Computed values

CH2C(C)C(CH)CH2(a) → CH2C(C)C(C)CH2(a) + H(a) on the Ru(10-15) facet was studied in RPBE//rev-vdW-DF2, where its reaction barrier measured from the adsorbed reactant equals 0.41 eV.